First-principles data

According to DFT-LDA, SnSiGeO₆ (No. 3) has a maximum zone-centre phonon frequency ω_max of the modelled cell of 1123 cm-1.

At the DFT (PBEsol) level, a Fe atom occupying a Pd lattice site in palladium cobalt silicide PdCoSi₄ (No. 123) (site fraction 1/4) shows a substitution energy E_sub of -0.32 eV.

At the DFT (PBEsol) level, the beta-GaN(110) surface (4.8 Å thick) shows a surface formation energy of 2.02 J/m2.

At the HSE06 hybrid DFT level, TiO2 (P6222) shows a calculated smallest direct gap of 5.093 eV. Experimentally, TiO2 (anatase, I41/amd) has a smallest direct gap of 3.5 eV.